Calculated properties

We ran LAK on r²SCAN geometries on an O atom (bonded to 1 Ga and 2 Zn; 3.73 Å from the defect) at interstitial H (charge +1; as a hydroxyl; nearest metals Ga at 2.4 Å, Zn at 2.6 Å, Ga at 2.6 Å, Ga at 3.1 Å and Zn at 3.1 Å) in a-InGaZnO₄ (remark: such values missed their lab check; a learned potential made the glass) and found that its nuclear quadrupole coupling constant C_Q of ¹⁷O is 4.25 MHz.